First-principles data

Within optB88-vdW//rev-vdW-DF2, Co(0001) slab with adsorbed atomic Si (remark: the same calculation in rev-vdW-DF2 missed its lab check) is found to have a formation energy referenced to gas-phase SiH4 and H2 of -0.50 eV.

Within r2SCAN on r2SCAN+rVV10 geometries, a surface Si atom (bonded to 4 Ni and Si, and to Si of the adsorbate; 0.2 Å above the adsorbate-free surface's top heavy atom) beside reacted SiMe3F (split into C3H9Si (on Si) and F (on Si)) on bare (010) surface of NiSi (space group Pnma, b < a and b < c) (coverage 0.89 per nm²) (remark: the thin slab distorts; the surface is metastable, as it has a lower form; other products may be lower) is found to have an atoms-in-molecules (AIM) charge on Si in the ground state of 0.04 e and a Bader charge of Si with the core hole (hole charge included) of -0.83 e.

Within PBE0-D3(BJ)//ωB97X-D3(BJ), the gas-phase homolysis Pd(C3H5) → Pd + C3H5• (allyl) (remark: not checked against measurements) is found to have a bond dissociation energy D_0 of 1.69 eV.

The point defect La_C in diamond (C) (charge -1, no free-carrier scattering) was studied in HSE06 (partly with r2SCAN force constants) + T-matrix and Boltzmann transport (remark: the same calculation in r2SCAN missed its lab check on dopants that give free carriers; from a small supercell, whose images affect the defect strongly), where its defect concentration at which κ_latt(300 K) is 10% below its defect-free value equals 1.2e+18 cm⁻³ and its defect concentration at which κ_latt(300 K) is 50% below its defect-free value equals 1.4e+19 cm⁻³.

Within CCSD(T)//ωB97X-D3(BJ), the electron-induced heterolytic cleavage HfCl3I → HfCl3⁺ + I⁻ in the gas phase (remark: not checked against measurements) is found to have a thermodynamic energy threshold E_thr at 0 K of 8.51 eV.

Within ωB97M(2) with measured sublimation enthalpies and rev-vdW-DF2's formation energy of the solid, the reaction TiBr4(g) + 4/3 Si3H8(g) → TiSi2(s) + 2 SiBr2(g) + 16/3 H2(g) (remark: the same calculation in ωB97M-V missed its lab check) is found to have a ΔH(298 K) of reaction of 1.78 eV.

A nearest-neighbor B_Si–Mn_i pair in diamond cubic Si (charge +1, spin 5/2, about C3v symmetry, nucleus: Mn with 1 B at 2.21 Å and 9 Si at 2.48 to 2.82 Å, part of the defect and with the most spin) was studied in DD-PBE0 on HSE06 geometries (remark: not checked against measurements), where its manganese-55 quadrupolar coupling constant equals -20.4 MHz.

the gas-phase reaction Cr(CO)5(NCMe) → Cr(CO)5 + MeCN (NCMe: acetonitrile) was studied in CCSD(T)//PBE0-D3(BJ) (remark: the program warned about an electronic state), where its bond-breaking enthalpy at 298 K equals 133.4 kJ/mol.

The point defect Li_i in orthorhombic ZrO2 [No. 29] was studied in r2SCAN, where its Q_Bader(Li), q = +1 equals 0.86 e.

Within scalar-relativistic Hartree-Fock, the Na–Ar pair (neutral atoms, isolated) (lowest electronic state found, classical scattering by the repulsive part of the potential, by centre-of-mass energy) (remark: not checked against measurements) is found to have a diffusion cross section at 100 eV of 2.89 Å², a diffusion cross section at 300 eV of 1.46 Å², a diffusion cross section at 1000 eV of 0.673 Å² and a diffusion cross section at 3000 eV of 0.268 Å².

A freestanding 1.78-nm-thick (11-20)-oriented thin film of hexagonal Os [No. 194] (13 atomic layers, 300 K, current along [0001]) was studied in r2SCAN (remark: not checked against measurements; the relaxation wasn't fully converged; magnetic here, unlike the bulk, perhaps spuriously; functionals differ widely on its moments), where its ballistic conductance per unit width G/W equals 22.0 G₀/nm, its Sharvin conductance per unit area equals 0.958 ×10¹⁵ S/m², its ratio of ballistic conductance per cross-sectional area to that of the bulk equals 0.666, its (σ/τ)/(σ/τ)_bulk at equal constant τ equals 0.408 and its ratio of majority-spin to total ballistic conductance equals 54 %.

Within ωB97M(2) with measured sublimation enthalpies and rev-vdW-DF2's formation energy of the solid, the reaction 31 Ni(CH2CHCH2)Cp(g) + 12 SiCl4(g) + 55 H2(g) → Ni31Si12(s) + 31 CpH(g) + 31 CH3CHCH2(g) + 48 HCl(g) (remark: the same calculation in ωB97M-V missed its lab check) is found to have a ΔH(298 K) of reaction of 27.95 eV.